We ran DFT (r2SCAN) on Nb at the Ta position (Nb_Ta) (next to 4 S and 2 Se) in Ta3MoS6Se2 (Imm2) (sublattice concentration 1/6) (remark: doubtful: it includes the strain energy of another functional's geometry) and found that its substitution energy is -0.1 eV.
We ran PBEsol+D3(BJ) on a sheet of In2Ga2Se3Te (Pm) (1 layer) (remark: doubtful: it includes the strain energy of another functional's geometry) and found that its heat of formation is -0.3 eV atom⁻¹.
When the (001) PbF3 surface (Fm-3m) (13.5 Å thick film) is calculated with hybrid DFT (HSE06), the ionisation energy is 9.2 eV.
When MgPtIn (I4mm) is calculated with WC, the calculated Eg is 0.0 eV.
When Ag substituting for Ru in Mo2Ru3Ni3 (P-6m2) (1 in 9) is calculated with DFT (LDA) (remark: doubtful: it includes the strain energy of another functional's geometry), the substitution energy is 1.4 eV.
We ran DFT (LDA) on Nb5Ru (Cmmm) and found that its average DOS within approximately ±0.4 eV of the Fermi level is 0.843 states/eV per atom.
When Mn substituting for Cu in L10 AuCu (P4/mmm) (1 in 16) is calculated with hybrid DFT (HSE06) (remark: doubtful), the substitution energy is -0.5 eV.
When SnSb2Te4 (R-3m) is calculated with hybrid DFT (HSE06), the calculated maximum gap around the Fermi energy is 0.531 eV and the calculated occupied-unoccupied gap is 0.531 eV.